DFT results

InGaZnO4 (amorphous), O atom (bonded to 2 In, 1 Ga and 1 Zn at 1.97 to 2.54 Å), non-defective cell, melt-quench realization 5 / r2SCAN with semicore states (remark: such values missed their lab check; a learned potential made the glass) / electric quadrupole coupling constant C_Q of the O-17 nucleus 1.71 MHz
amorphous SiO2 with 4.1 OH per nm², tris(dimethylamino)(methyl)silane adsorbed, 1.45 nm² cell / optB88-vdW//r2SCAN+rVV10 (remark: not checked against measurements; one patch of a glass that a learned potential made; the slab has a lower form) / molecular adsorption energy (negative if bound) -1.46 eV
MoSi2 (I4/mmm), In on Si's site / LAK + defect scattering theory (remark: not checked against measurements; only the initial slope, as a whole at.% may add far less; may not be converged with the cell's size) / isotropic average of the dilute-limit defect resistivity per at.% 21.9 μΩ cm per at.%
monoclinic HfO2 (P21/c, no. 14), Ta_i center, total spin moment of 0 μB in the +3 charge state and 1 μB in the +2 charge state / DFT-r2SCAN (remark: the spin is unsure; a lower electronic state was found; such energies were too low in their lab check) / vertical photoluminescence energy for electron capture at charge +3 1.10 eV / vertical electron photoionization energy of the defect in charge state +2 2.88 eV